Compound & Space group & System & Method & Result \\
\hline
VFeCoSi & F-43m & - & PBEsol & D(E) averaged from about 0.2 eV below to about 0.2 eV above E_F 0.558 states/eV per atom; mean carrier speed at the Fermi energy 1.967 10⁵ m/s; spin polarization near E_F 83.49 %; highest spin moment of any atom 1.064 Bohr magnetons \\
Al5N2As3 & R3m & - & r2SCAN-L & D(E) averaged from about 0.2 eV below to about 0.2 eV above E_F 0.068 states/eV per atom \\
CaYTiPt2 & I-4m2 & - & r2SCAN+SOC & D(E) averaged from about 0.2 eV below to about 0.2 eV above E_F 0.781 states/eV per atom \\
VFeSb & P63/mmc & -3% strain applied along the [1-100] axis & HSE06 & D(E) averaged from about 0.2 eV below to about 0.2 eV above E_F 0.429 states/eV per atom \\